{"compound": "intermetallic Mn3FePd12", "space_group": "P4/mmm, tetragonal", "method": "DFT (r2SCAN)", "μ_0M [T]": 0.95, "spin polarisation P(E_F) [%]": -48}
{"compound": "potassium protactinium neptunium nitride (K4Pa3NpN8)", "space_group": "R-3m, rhombohedral", "method": "DFT (r2SCAN)", "μ_0M [T]": 0.082}
{"compound": "intermetallic FeIrPt2", "space_group": "Cmmm, orthorhombic", "method": "DFT (r2SCAN)", "μ_0M [T]": 0.88, "spin polarisation P(E_F) [%]": -14}
{"compound": "HfZrTi", "space_group": "P-6m2", "method": "DFT (r2SCAN)", "μ_0M [T]": 0.028, "spin polarisation P(E_F) [%]": 5}
{"compound": "lithium chromium technetium oxide (Li2CrTc3O8)", "space_group": "R3m, rhombohedral", "method": "r²SCAN+U", "μ_0M [T]": 0.41}
{"compound": "intermetallic BaSr4Zn", "space_group": "P4/mmm, tetragonal", "method": "DFT (r2SCAN)", "μ_0M [T]": 0.004, "spin polarisation P(E_F) [%]": -14}
{"compound": "potassium rhenium oxide (K4ReO5)", "space_group": "I4, tetragonal", "method": "DFT (r2SCAN)", "μ_0M [T]": 0.066}
{"compound": "cerium thorium nitride (Ce2ThN3)", "space_group": "P-3m1, trigonal", "method": "DFT (r2SCAN)", "μ_0M [T]": 0.19, "spin polarisation P(E_F) [%]": 54}
{"compound": "Ag6SeF12", "space_group": "R-3", "method": "DFT (r2SCAN)", "μ_0M [T]": 0.082, "spin polarisation P(E_F) [%]": -100}
{"compound": "Cr2FeNi9", "space_group": "P4/mmm", "method": "DFT (r2SCAN)", "μ_0M [T]": 1.17, "spin polarisation P(E_F) [%]": 24}
{"compound": "intermetallic Ba4Au", "space_group": "Cm, monoclinic", "method": "DFT (r2SCAN)", "μ_0M [T]": 0.019, "spin polarisation P(E_F) [%]": 32}
{"compound": "intermetallic Ba3Au", "space_group": "Cmcm, orthorhombic", "method": "r²SCAN+rVV10", "μ_0M [T]": 0.032, "spin polarisation P(E_F) [%]": 36}
{"compound": "cerium (Ce)", "space_group": "Cmcm, orthorhombic", "method": "DFT (r2SCAN)", "μ_0M [T]": 0.063, "spin polarisation P(E_F) [%]": 11}
{"compound": "rubidium copper cobalt fluoride (Rb2Cu3CoF12)", "space_group": "C2/m, monoclinic", "method": "r²SCAN+U", "μ_0M [T]": 0.089, "spin polarisation P(E_F) [%]": 100}
{"compound": "intermetallic MgFe4Rh5", "space_group": "P4/mmm, tetragonal", "method": "DFT (r2SCAN)", "μ_0M [T]": 1.54, "spin polarisation P(E_F) [%]": -64}
{"compound": "Br2OPu", "space_group": "Immm, orthorhombic", "method": "r²SCAN+rVV10", "μ_0M [T]": 0.42}